Computed values

Calculations on NbFeNaSe3 (P21/m, no. 11) with r²SCAN yield a ΔE_f of -0.94 eV per atom.